Simulation summary

DFT (r2SCAN) predicts that Y2Al3Ge (space group Pmm2, orthorhombic) has a formation energy per atom of -0.60 eV atom⁻¹.
As measured, ZrZn2 (Fd-3m) has a formation enthalpy of -148 kJ/mol, or -0.512 eV/atom (298 K). DFT (r2SCAN) gives ZrZn2 (space group P6/mmm, hexagonal) a formation energy per atom of -0.35 eV atom⁻¹.
DFT (r2SCAN) predicts that AuScO2 (space group P63/mmc) has a formation energy per atom of -2.43 eV atom⁻¹.
r2SCAN+rVV10 predicts that C22H22O4 (space group P-1, triclinic) has a formation energy per atom of -0.18 eV atom⁻¹.
DFT (r2SCAN) predicts that Ca3Y2Mg4 (space group P-3m1, trigonal) has a formation energy per atom of -0.03 eV atom⁻¹.
DFT (r2SCAN) predicts that NbON (space group P1, triclinic) has a formation energy per atom of -1.96 eV atom⁻¹.
r2SCAN+rVV10 predicts that K2TeCl4 (space group I4/mmm) has a formation energy per atom of -1.58 eV atom⁻¹.
r2SCAN+rVV10 gives K3YPu2S6 (space group C2/m, monoclinic) a formation energy per atom of -2.05 eV atom⁻¹.
DFT (r2SCAN) gives SnNb3Se6 (space group P6322, hexagonal) a formation energy per atom of -0.93 eV atom⁻¹.
r2SCAN+rVV10 gives C2H4F7OSb (space group P21/c, monoclinic) a formation energy per atom of -1.53 eV atom⁻¹.
DFT (r2SCAN) predicts that CsLiFeS2 (space group Cmme, orthorhombic) has a formation energy per atom of -1.21 eV atom⁻¹.
DFT (r2SCAN) gives Sr2Cu2Ga (space group C2/c, monoclinic) a formation energy per atom of -0.19 eV atom⁻¹.
r2SCAN+rVV10 predicts that Ca12Bi4N3Se (space group Im-3m, cubic) has a formation energy per atom of -1.25 eV atom⁻¹.
DFT (r2SCAN) gives Ti8CN2 (space group C2/m, monoclinic) a formation energy per atom of -0.92 eV atom⁻¹.
DFT (r2SCAN) predicts that Sr2ZnIn7 (space group P-4m2, tetragonal) has a formation energy per atom of -0.39 eV atom⁻¹.
DFT (r2SCAN) gives ordered K0.5Na0.5LiSO4 (space group P212121, orthorhombic) a formation energy per atom of -2.04 eV atom⁻¹.
r2SCAN+U predicts that Mg3Ni3PdO8 (space group R-3m, rhombohedral) has a formation energy per atom of -1.85 eV atom⁻¹.
DFT (r2SCAN) predicts that EuSi (space group Cmcm, orthorhombic) has a formation energy per atom of -0.68 eV atom⁻¹.
DFT (r2SCAN) gives NaV(NH3)O3 (space group P63, hexagonal) a formation energy per atom of -1.53 eV atom⁻¹.
DFT (r2SCAN) gives Fe2AuAl (space group P4mm, tetragonal) a formation energy per atom of -0.15 eV atom⁻¹.
DFT (r2SCAN) gives K4AuO4 (space group I4/m, tetragonal) a formation energy per atom of -1.11 eV atom⁻¹.
DFT (r2SCAN) gives KAuAt4O12 (space group C2, monoclinic) a formation energy per atom of -0.51 eV atom⁻¹.
r2SCAN+rVV10 gives K2HfSeS2 (space group Cmcm, orthorhombic) a formation energy per atom of -1.68 eV atom⁻¹.
DFT (r2SCAN) gives WRh2Pd4 (space group C2/m, monoclinic) a formation energy per atom of -0.09 eV atom⁻¹.
DFT (r2SCAN) predicts that Sr2Zn5Al (space group Cmcm) has a formation energy per atom of -0.21 eV atom⁻¹.
r2SCAN+U gives LiZnVF6 (space group P321) a formation energy per atom of -3.01 eV atom⁻¹.
DFT (r2SCAN) predicts that V3GaN (space group Cmcm, orthorhombic) has a formation energy per atom of -0.77 eV atom⁻¹.
r2SCAN+U gives NaLiNpBr6 (space group P-31c, trigonal) a formation energy per atom of -1.70 eV atom⁻¹.
r2SCAN+rVV10 gives CuMgScTe3 (space group P21/m, monoclinic) a formation energy per atom of -0.88 eV atom⁻¹.
DFT (r2SCAN) gives CaRhSb2 (space group P4/nmm, tetragonal) a formation energy per atom of -0.75 eV atom⁻¹.
r2SCAN+rVV10 gives Na4Ce3PaTe8 (space group R-3m, rhombohedral) a formation energy per atom of -1.43 eV atom⁻¹.
DFT (r2SCAN) predicts that Cs2LaNp3O12 (space group R-3m, rhombohedral) has a formation energy per atom of -2.94 eV atom⁻¹.